When an O atom (bonded to 3 In at 2.07 to 2.15 Å) in low-density amorphous structure of InGaZnO4 at 5.24 grams per cubic centimetre (sample 6, generated by quenching, no defect introduced) is calculated with r2SCAN meta-GGA (remark: such values missed their lab check; a learned potential made the glass), the NQCC C_Q for ¹⁷O is 4.72 MHz and the quadrupole asymmetry parameter η is 0.55.

We ran r2SCAN+rVV10 on the band of the bend of OH bonded to two Hf (the 4th highest in wavenumber of 5 such; 2 modes per cell) on amorphous HfO2 with a surface OH density of 6.7 nm⁻² (in-plane cell area of 1.2 nm²) (remark: not checked against measurements; one small patch, and a learned potential made the glass) and found that its IR intensity per cell with the field normal to the surface is 45 km/mol.

We ran r2SCAN+rVV10 on the etch step (*O)2SiF2 + HF(g) + HF(g) → (*O)SiF3 + *OH + HF(g) (HF breaking the Si-O back bond, with a second HF as the proton's relay; once the site has reacted with 1 HF) on a-SiO2 with 4.1 OH/nm² (initial bond lengths at one Si site: Si–F 1.57 and 1.57 Å, Si–O 1.61 and 1.61 Å, cell area 1.45 nm²) (remark: one patch of a glass that a learned potential made; one site of one small amorphous model; the surface is metastable, as it has a lower form) and found that its new Si–F bond length in the product is 1.57 angstrom and its new O–H bond length in the product is 0.96 angstrom.

When O-site vacancy in amorphous quaternary In–Ga–Zn–O, In:Ga:Zn = 2:3:1 (EF at the CBM, referenced to ½O2) is calculated with HSE06 hybrid DFT (remark: a learned potential made the glass; not checked against measurements; some of its traps are shallow in r2SCAN, and may ionise in a larger cell), the σ of the defect formation energy E^f over all sampled sites for q = 0 is 0.46 eV.

When CH3NCHC(CH2)O on Ni-terminated δ-Ni2Si(100), axes b < a < c is calculated with rev-vdW-DF2 (remark: this method missed its lab check), the reaction energy of formation from gaseous CH4, H2O, NH3 and H2 is 3.72 eV.

We ran PBEsol on r2SCAN geometries on In on Zn's site at the I2 stacking fault on (0001) in ZnO [P63mc] (charge +1) (remark: not checked against measurements) and found that its dopant segregation energy at the site closest to the fault plane, taken from the side of the polar fault with the lower dopant energy, negative values meaning segregation is favored is 0.117 eV and its minimum segregation energy over sites near the planar fault, for the side of the polar fault on which the defect has the lower energy, negative if bound to the fault is 0.008 eV.

When the isolated neutral Se–Hf diatomic system (lowest-energy electronic solution found, vs. two non-interacting atoms) is calculated with scalar-relativistic LDA (remark: not checked against measurements), the potential energy of interaction with the atoms 0.35 Å apart is 8411.8 eV, the potential energy of interaction with the atoms 0.4 Å apart is 5702.2 eV, the potential energy of interaction with the atoms 0.45 Å apart is 4004.5 eV, the potential energy of interaction with the atoms 0.5 Å apart is 2880.0 eV, the potential energy of interaction with the atoms 0.6 Å apart is 1518.8 eV and the potential energy of interaction with the atoms 0.7 Å apart is 835.2 eV.

We ran HSE06 hybrid DFT on an O vacancy with added Se near the interface of amorphous SiO2 on amorphous InGaZnO4 (model 2) (0.5 Å into the amorphous InGaZnO4 from interface 1) (remark: one site in one model; this method missed its lab check) and found that its isotropic part of the 77Se hyperfine tensor at the atom with the largest spin, charge state +1 is 35.4 MHz.

We ran r2SCAN ΔSCF on r2SCAN+rVV10 geometries on a C atom (bonded to H, 2 C and Hf; one of 5 alike) of intact adsorbed HfCp(NMe2)3 on adsorbate-free Ru(0001) (surface coverage 0.99 nm⁻²) (remark: its lab check passed, but had no case like this; the hole is probably overscreened in this small cell; a charge-transfer final state, so the main line may lie higher) and found that its EB(C 1s) (EF = 0, calibrated to one experimental line) is 285.23 eV.

We ran r2SCAN+rVV10//rev-vdW-DF2 on H transfer from adsorbed CHNH2 to the Mo/Si-terminated tetragonal MoSi2(110) surface to give CHNH* and H* (remark: not checked against measurements) and found that its ΔrE for separately adsorbed species is -0.64 eV.

When the polar dissociation of an isolated SeCl(NCO) molecule to Se(NCO)⁺ and Cl⁻ by electron impact is calculated with PBE0-D3(BJ)//ωB97X-D3(BJ) (remark: not checked against measurements), the 0 K thermochemical limit for the reaction is 7.98 eV.

We ran r2SCAN+rVV10 on a C atom (in C11H22HfN3; bonded to H and 2 C) of reacted HfCp(NMe2)3 (split into C11H22HfN3 (on Al and Ru) and H (on Ru)) on bare RuAl (110) substrate (surface coverage 1.00 nm⁻²) (remark: other products may be lower) and found that its C-H bond distance is 1.08 angstrom, its interatomic distance between bonded C atoms is 1.41 angstrom and its z coordinate relative to the highest non-hydrogen atom of the slab without adsorbate is 2.6 angstrom.